Crystal; Symmetry; System; Theory; Remark; Result; measured
Ge₂MoCrTe₆; -; ultrathin sheet, biaxial strain ε_∥ = +1%; DFT (PBEsol); -; EA 4.81 eV; -
Ga₂PCl; #187; -; rev-vdW-DF2; -; conduction-band effective mass 0.76 m_0; -
V₄CaO₈; #166; -; DFT (PBEsol); -; volume per atom 12.0 Å3/atom; -
Mg₃S₂Se; #156; -; PW91; -; volume per atom 24.8 Å3/atom; -
Bi2Sb4SeTe8; Cm; +3% biaxial strain in the (100) plane; r²SCAN+D3(BJ); -; "strain energy per atom 7.621 meV atom⁻¹; average in-plane stress (σ_xx + σ_yy)/2 (tensile > 0) 1.152 GPa"; -
ordered Cd₀.₅Mg₀.₅Te; #156; +1.6% biaxial strain parallel to (0001), zero out-of-plane strain; PBE+D3(BJ); -; "directionally averaged hole effective mass (harmonic mean) 0.368 m_0; strain energy per atom 4.252 meV atom⁻¹; average in-plane stress (σ_xx + σ_yy)/2 (tensile > 0) 1.341 GPa"; -
phenacite-type Ge₃N₄; -; (0001)-plane biaxial strain: -1.5%; DFT (PBEsol); -; static relative permittivity 10.3; Ge3N4 (phase not stated): static permittivity = 6.5 (film)
MoWNb₂S₈; #8; -3.6% biaxial strain parallel to (100), zero out-of-plane strain; PBE+D3(BJ); doubtful; near-Fermi-level density of states (DOS, window half-width ≈ 0.4 eV) 0.441 states/eV per atom; -